Computed values

- V2RhPd2 (space group I4/mmm), (110) surface, 3.8 Å film: r2SCAN+SOC density of electronic states g(E) within roughly 0.2 eV on either side of the Fermi level 1.089 states/eV per atom